- Pd₆AgHg₅ [P2/m]: r²SCAN magnetic moment per atom 0.00 μ_B/atom
- Zr₃Ta₂C₅ [R3̄m]: Eliashberg theory (on r²SCAN's linear response, with PBEsol's spin-orbit correction) γ (r2SCAN, with SOC correction if any) 9.45 mJ/(mol K²), superconducting transition temperature from anisotropic Eliashberg theory in r2SCAN, including any correction for spin-orbit coupling 3.9 K, λe-ph 0.57, isotropic Eliashberg Tc 3.8 K, r2SCAN Fermi-surface spread of the superconducting gap Δk, including any spin-orbit correction 27 %, clean-limit London penetration depth (r2SCAN, with any spin-orbit correction) 48 nm
- LiMgNiZnGa₂ [P3m1]: r²SCAN mean atomic volume 14.9 Å³/atom
- Cr₂O(PO₄) [C2/c]: r²SCAN+U Λ50 (r2SCAN+U phonon BTE, 300 K) 14.8 nm, four-phonon contribution to the total scattering rate of heat-carrying phonons at 300 K (BTE, r2SCAN+U) 25.0 %, proportion of r2SCAN+U κ_lat remaining with grain-boundary scattering in 50 nm grains at 300 K 66.4 %
- LiCuF₂ [R3̄m]: HSE magnetic moment per atom 0.00 μ_B/atom
- HfNb₅C₆ [C2/m]: r²SCAN compression modulus 301 GPa
- RbMnO2 [P-1]: r²SCAN mean atomic volume 17.1 Å³/atom
- Ba2Al2Br [P63/mmc]: r²SCAN+rVV10 D_calc 4.01 g/cc, E_hull (compound itself excluded from the hull) 13 meV/atom, E_coh 3.69 eV/atom, N(EF) 0.45 per eV per atom
- (112̄0)-oriented Sr₃(BO₃)P surface [P6₃/mmc]: r²SCAN surface energy 0.85 J m-2
- chalcopyrite copper thiogallate [I4̄2d]: r²SCAN maximum directional lattice thermal conductivity at 300 K from the Boltzmann transport equation with r2SCAN 11.91 W/(m·K)
- V₃GeN [Cmcm], gap: HSE06, wavelength: 365, period: 100, width: 30, height: 150: PBEsol, with independent particles film n at 365 nm 2.65, film k at 365 nm 2.41
- InGaAsP [R3m]: r²SCAN with the gap of HSE06, with independent particles maximum principal index of refraction at λ = 1550 nm 3.27